Q: What does r2SCAN meta-GGA give for Ag₅O₆Pb₂ in P3̄1m?
A: The imaginary part of the dielectric constant due to interband transitions at 0.5 eV is 0.00, the imaginary part of the dielectric constant due to interband transitions at 0.75 eV is 0.01, the imaginary part of the dielectric constant due to interband transitions at 1 eV is 0.12, the imaginary part of the dielectric constant due to interband transitions at 1.25 eV is 1.3, the imaginary part of the dielectric constant due to interband transitions at 1.5 eV is 1.6 and the imaginary part of the dielectric constant due to interband transitions at 2 eV is 3.0.

Q: What does r2SCAN meta-GGA give for AlPd₆Zn₅ in Immm?
A: The imaginary part of the dielectric constant due to interband transitions at 0.5 eV is 24, the imaginary part of the dielectric constant due to interband transitions at 0.75 eV is 17, the imaginary part of the dielectric constant due to interband transitions at 1 eV is 13, the imaginary part of the dielectric constant due to interband transitions at 1.25 eV is 11, the imaginary part of the dielectric constant due to interband transitions at 1.5 eV is 9.2 and the imaginary part of the dielectric constant due to interband transitions at 2 eV is 7.7.

Task: estimate the r2SCAN meta-GGA result for Ag₃GaZn₄ in P4/mmm.
Answer: imaginary part of the dielectric constant due to interband transitions at 0.5 eV 75, imaginary part of the dielectric constant due to interband transitions at 0.75 eV 44, imaginary part of the dielectric constant due to interband transitions at 1 eV 45, imaginary part of the dielectric constant due to interband transitions at 1.25 eV 37, imaginary part of the dielectric constant due to interband transitions at 1.5 eV 30 and imaginary part of the dielectric constant due to interband transitions at 2 eV 15

Q: What does r2SCAN meta-GGA give for In₅Mg₂ in I4/mmm?
A: The imaginary part of the dielectric constant due to interband transitions at 3 eV is 12 and the imaginary part of the dielectric constant due to interband transitions at 5 eV is 1.9.